DFT results

## OsSbSe (P21/c), +0.8% biaxial strain in the (001) plane
mBJ results
calculated smallest valence-to-conduction band gap at the same k-point: 1.434 eV

## CuAu-I Ga₀.₅Al₀.₅As, +3% uniaxial strain along [100]
HSE06@PBE results
calculated smallest valence-to-conduction band gap at the same k-point: 1.668 eV

## Hf₂S₃O (No. 4), -2.4% biaxial strain in the (100) plane
SCAN results
calculated smallest valence-to-conduction band gap at the same k-point: 1.861 eV

## 4H-zinc sulphide
HSE06@PBE results
calculated smallest valence-to-conduction band gap at the same k-point: 3.197 eV
expt.: band gap 3.85 eV (4H)

## FeTeS (Pmn21), +2.25% shear strain between [001] and [100]
HSE06 results
calculated smallest valence-to-conduction band gap at the same k-point: 1.404 eV

## bismuth oxyselenide (No. 139), +3% uniaxial strain along [001]
HSE06@PBE results
calculated smallest valence-to-conduction band gap at the same k-point: 2.307 eV

## ordered Na₀.₄Li₀.₆F (No. 139), +1.5% biaxial strain in the (001) plane
LDA (VWN) results
calculated smallest valence-to-conduction band gap at the same k-point: 6.535 eV

## CdZnSn₂O₆ (No. 146)
PBEsol results
calculated smallest valence-to-conduction band gap at the same k-point: 1.323 eV

## PZO (No. 62)
PBE results
calculated smallest valence-to-conduction band gap at the same k-point: 2.724 eV

## BaPbZr2O6 (Pmm2)
HSE06 results
calculated smallest valence-to-conduction band gap at the same k-point: 5.048 eV

## Mg₃CdZn₂O₆ (No. 156), +0.5% uniaxial strain along [11-20]
PBE results
calculated smallest valence-to-conduction band gap at the same k-point: 0.593 eV

## Mg₂PBr (No. 156), -3.6% biaxial strain in the (0001) plane, other dimensions held
HSE06@PBE results
calculated smallest valence-to-conduction band gap at the same k-point: 2.482 eV

## half-Heusler LiMgP, -0.5% uniaxial strain along [110]
LDA results
calculated smallest valence-to-conduction band gap at the same k-point: 2.533 eV

## TiSn₂S₆ (No. 164), +1.2% biaxial strain in the (0001) plane
PBE+D3(BJ) results
calculated smallest valence-to-conduction band gap at the same k-point: 0.472 eV

## Cs₂HgF₄ (No. 139), -3% biaxial strain in the (001) plane
PBE results
calculated smallest valence-to-conduction band gap at the same k-point: 3.582 eV

## ordered AlP₀.₅Sb₀.₅ (No. 160), on the lattice of Ga2PSb
HSE06 results
calculated smallest valence-to-conduction band gap at the same k-point: 1.152 eV

## GeSi₂ (No. 164)
AM05 results
calculated smallest valence-to-conduction band gap at the same k-point: 1.198 eV

## InSe (I4/mcm), on the lattice of InTe
PBEsol results
calculated smallest valence-to-conduction band gap at the same k-point: 0.170 eV
expt.: unstrained InSe (rhombohedral, R3m): smallest direct gap 1.35 eV

## Al4TeSeS2 (P3m1)
HSE06@PBE results
calculated smallest valence-to-conduction band gap at the same k-point: 1.962 eV

## Sr₂HfSnO₆ (No. 83)
B3LYP results
calculated smallest valence-to-conduction band gap at the same k-point: 6.059 eV

## ordered Si₀.₇₅Ge₀.₂₅O₂ (No. 65)
GW (G0W0 from PBE) results
calculated smallest valence-to-conduction band gap at the same k-point: 6.193 eV

## ScAsSe2Te, sheet
r²SCAN+D3(BJ) results
calculated smallest valence-to-conduction band gap at the same k-point: 0.451 eV

## Li₂TaNbO₆ (No. 5), +0.75% biaxial strain in the (001) plane
HSE06@PBE results
calculated smallest valence-to-conduction band gap at the same k-point: 5.885 eV

## GeY₂Sb₂Te₇ (No. 156)
rev-vdW-DF2 results
calculated smallest valence-to-conduction band gap at the same k-point: 0.591 eV